Computed values

reaction chd* → cyclo[CH2CHCHCHCHCH]* + H* on Ru(0001) precovered with 1.9 chd per nm², 1.59 nm² cell, chd: 1,3-cyclohexadiene by harmonic transition-state theory on optB88-vdW//rev-vdW-DF2 (remark: the same calculation in rev-vdW-DF2 missed its lab check on clean surfaces' barriers; may be too fast, as any rise to the separated fragments isn't counted) => log10 of the forward rate constant in s⁻¹ (200 °C) 12.6, log10 of the forward rate constant in s⁻¹ (300 °C) 12.7, log10 of the forward rate constant in s⁻¹ (400 °C) 12.8
the reaction Ir(EtCp)(chd)* → Ir(cyclo[CH2CHCHCHCHCH])(EtCp)* + H* on Ir(211) precovered with 7.7 O per nm², 1.82 nm² cell, chd: 1,3-cyclohexadiene by harmonic transition-state theory on rev-vdW-DF2 (remark: this method missed its lab check on clean surfaces' barriers; an adsorbate's ring lies on the surface, and has nearly left its metal; a lower path may have been missed; may be too fast, as any rise to the separated fragments isn't counted) => log10 of the forward rate constant in s⁻¹ (200 °C) 12.2, log10 of the forward rate constant in s⁻¹ (300 °C) 12.4, log10 of the forward rate constant in s⁻¹ (400 °C) 12.5